DFT results

[BEEF-vdW] L12-ordered PtFe3, substitutional cadmium on the platinum site, sublattice concentration 1/8 (remark: doubtful: it includes the strain energy of another functional's geometry): substitution energy = 1.6 eV